Compound; Symmetry; Case; Functional; Result
SnSi₃; R3m; -; M06-SX; calculated smallest direct gap 0.590 eV
AgCuAl₂O₄; P-6m2; -1% isotropic strain within the (0001) plane; r2SCAN0; calculated smallest direct gap 4.356 eV
LiScRhP; F-43m; -; HSE06; "calculated smallest direct gap 1.446 eV; hole mass (harmonic mean over directions) 0.276 m_e"
PbSn₄SeTe₄; I4mm; -; HISS; calculated smallest direct gap 0.478 eV